[HISS] O-site C with added H close to the a-SiO2/a-InGaZnO4 interface, within non-crystalline InGaZnO4, 6.4 Å from interface no. 2 (remark: one site in one model; one charge is only metastable; includes a wider rearrangement of the stack; an unsure charge correction; its depth differs with its charge; the same calculation in HSE06 missed its lab check): transition level above valence band of amorphous InGaZnO4 (+7/+6) = 6.00 eV, transition level above valence band of amorphous InGaZnO4 (+5/+4) = 5.55 eV